First-principles data

r2SCAN predicts that SrZn2 [P6/mmm, No. 191] has a reflectivity (450 nm) of 64 %, a reflectivity (550 nm) of 65 %, a reflectivity (633 nm) of 71 % and a reflectivity (650 nm) of 74 %.
r2SCAN predicts that CaMg3Sn2 [C2/m, No. 12] has a reflectivity (450 nm) of 62 %, a reflectivity (550 nm) of 58 %, a reflectivity (633 nm) of 56 % and a reflectivity (650 nm) of 56 %.
r2SCAN predicts that Ba2CuAu3As4 [P-4m2, No. 115] has a reflectivity (450 nm) of 43 %, a reflectivity (550 nm) of 42 %, a reflectivity (633 nm) of 41 % and a reflectivity (650 nm) of 39 %.
r2SCAN gives ordered Hf0.5Ti0.5Si2 [Amm2, No. 38] a reflectivity (450 nm) of 51 %, a reflectivity (550 nm) of 52 %, a reflectivity (633 nm) of 52 % and a reflectivity (650 nm) of 53 %.